BaCaLa2Ir (space group P4/mmm); PET-OMAD-S (machine-learned potential); energy of formation: -0.24 eV/atom
Mo4Pt3Ir (space group Cmm2); r²SCAN; density of states within about 0.2 eV of the Fermi level: 0.508 states/eV per atom
VNiIrPt (space group Pmmm); HSE (remark: doubtful; without LO-TO splitting); top optical phonon: 251 cm-1
CrB-type scandium monosilicide (space group Cmcm); GGA-PBEsol; lowest optical phonon at the zone centre (negative if imaginary): 187.5 cm⁻¹
ZnAlBO4 (space group I-4), +1.6% biaxial strain parallel to (001); r²SCAN+D4; energy relative to the unstrained cell: 3.170 meV/atom; mean in-plane stress, positive in tension: 3.185 GPa
NaAgAu2Se2 (space group C2/m); optB88-vdW; energy of formation: -0.29 eV/atom
FeTaF6 (space group Fm-3m); r²SCAN; lattice constant a: 8.030 Å; density: 4.500 g/cm³; mean distance to the nearest neighbour: 1.973 Å; shortest distance from Ta to its first shell of neighbours: 1.962 Å; longest distance from Ta to its first shell of neighbours: 1.962 Å
ordered Cd0.8Hg0.2Te (space group R3m), shear strain of +3% between the [11-20] and [0001] directions; GGA-PBEsol; energy relative to the unstrained cell: 1.174 meV/atom; shear stress: 0.366 GPa
Lu2Ti2O7 (lutetium titanate) (space group C2/m), uniaxially strained by +1.5% along [001]; GGA-PBEsol; lowest optical phonon at the zone centre (negative if imaginary): 99.19 cm⁻¹
zinc-blende cadmium sulphide, shear strain of +2.25% between the [001] and [110] directions; r²SCAN; mean electronic relative permittivity: 5.501; long-wavelength refractive index (mean over directions): 2.345; vs experiment: unstrained CdS (hawleyite, F-43m): refractive index 2.5 (at 589 nm); unstrained CdS (zincblende, F-43m): electronic permittivity 5.27
CaSiN2 (space group Cmce); HSE; energy of formation: -1.24 eV/atom
AlGaAs2O8 (space group I-4m2); MACE-MPA-0 (machine-learned potential); highest zone-centre vibration of the computed cell: 886.0 cm⁻¹